First-principles data

- Na3Y2UTe6 (C2/m): r2SCAN+rVV10 nearest neighbours (Y–Te) 3.09 Å, nearest neighbours (U–Te) 3.16 Å, nearest neighbours (Na–Te) 3.18 Å
- K2NaSbCl6 (P2_1/c): r2SCAN+rVV10 nearest neighbours (Sb–Cl) 2.65 Å, nearest neighbours (Na–Cl) 2.73 Å, nearest neighbours (K–Cl) 3.10 Å
- Rb<sub>2</sub>Sc<sub>2</sub>Sb<sub>2</sub>O (I4/mmm): r2SCAN+rVV10 nearest neighbours (Sc–O) 2.25 Å, nearest neighbours (Sc–Sb) 3.00 Å, nearest neighbours (Rb–O) 3.43 Å
- BaF2 (P63/mmc): DFT-r2SCAN nearest neighbours (Ba–F) 2.54 Å
- Ba3Rh2Sn4 (C2/m): DFT-r2SCAN nearest neighbours (Rh–Sn) 2.60 Å, nearest neighbours (Ba–Rh) 3.48 Å, nearest neighbours (Ba–Sn) 3.60 Å
- TmBr<sub>2</sub>F (Immm): r2SCAN+rVV10 nearest neighbours (Tm–F) 2.11 Å, nearest neighbours (Tm–Br) 2.76 Å
- Fr2AgInF6 (Fm-3m): DFT-r2SCAN nearest neighbours (In–F) 2.09 Å, nearest neighbours (Ag–F) 2.48 Å, nearest neighbours (Fr–F) 3.24 Å
- Ta<sub>2</sub>Ni<sub>3</sub>B<sub>2</sub> (Cmmm): DFT-r2SCAN nearest neighbours (B–B) 1.78 Å, nearest neighbours (Ni–B) 2.22 Å, nearest neighbours (Ni–Ni) 2.37 Å, nearest neighbours (Ta–B) 2.38 Å